PBEsol predicts that Pd₃Bi (space group I4/mmm, #139) has a Debye characteristic temperature from elastic data of 205.2 K.

PBEsol gives LaPtGeSi (space group Cmcm) a Debye characteristic temperature from elastic data of 307.1 K.

SevenNet-l3i5 (machine-learned potential) gives Pt₅Cu (space group Amm2, #38) a Debye characteristic temperature from elastic data of 202.3 K.

r²SCAN gives SbNi₂GaO₆ (space group R3, #146) a Debye characteristic temperature from elastic data of 578.5 K.

r²SCAN predicts that Ca₃Ga (space group P4/mmm, #123) has a Debye characteristic temperature from elastic data of 277.2 K.

r²SCAN predicts that PbCoF4 (space group C2/m) has a Debye characteristic temperature from elastic data of 237.9 K.

PBEsol gives LaInHgS₃ (space group Cmcm, #63) a Debye characteristic temperature from elastic data of 167.2 K.

PBEsol predicts that SrS₃ (space group P-42₁m, #113) has a Debye characteristic temperature from elastic data of 342.1 K.

PBEsol gives ZrIrSi (space group Pnma, #62) a Debye characteristic temperature from elastic data of 436.2 K.

r²SCAN gives Sr2ZnGeN (space group P21/m) a Debye characteristic temperature from elastic data of 287.1 K.

vdW-DF-C09 gives CsSnSb (space group P6₃mc, #186) a Debye characteristic temperature from elastic data of 158.4 K.

HSE06 predicts that Y₂LuZn₆Al₆ (space group Fmmm, #69) has a Debye characteristic temperature from elastic data of 411.2 K.